Computed values

r2SCAN meta-GGA predicts that Mo incorporated on the Ni sublattice in trinickel silicide [Pm-3m, cubic] has a q_Bader(Mo) of 0.57 e, a Mo site moment, m(Mo) of 0 Bohr magnetons, a defect relaxation volume of 7.6 Å3, a minimum Mo-Ni distance of 2.50 Å and a minimum Mo-Si distance of 2.56 Å.